RhCu₄Zn₅ (P4/mmm), (101) surface, 11.6 Å film
functional: HSEsol
calculated band gap: 0.00 eV

SrSnGeO₅ (C2/c), In_Ge, 1 in 4
functional: PBEsol
net spin magnetisation per cell: 1 μ_B
maximum site-projected spin moment: 0.217 μ_B

Pt₅NiAl₉ (P3m1), V_Al (q = 0) (site 4 of 9), 45-atom cell
functional: vdW-DF-C09
remark: doubtful
density of states within about 0.4 eV of the Fermi energy: 0.247 states/eV per atom

YSc₂InN₄ (Imma)
functional: SevenNet-l3i5 (machine-learned potential)
remark: without LO-TO splitting
highest-frequency Γ mode without LO–TO splitting: 590 cm^-1

MgPt₂In (I4/mmm), (100) surface, 4.2 Å film
functional: r2SCAN
surface energy: 1.26 J/m2

Fe₂TlSe₂ (I4/mmm), Co_Fe, 1 in 10
functional: MACE-MPA-0 (machine-learned potential)
substitutional energy: -0.07 eV

IrAl3 (P63/mmc), Sn substituting for Ir, 12.5% Sn
functional: PBEsol
mean distance between the dopant and its 11 nearest neighbours: 2.939 Å
atomic volume change ΔΩ/Ω0: 4.470 %

ZrAg₅ (P4/mmm), (110) surface, 4.1 Å film
functional: HISS
remark: doubtful: it includes the strain energy of another functional's geometry
surface energy: 1.10 J/m2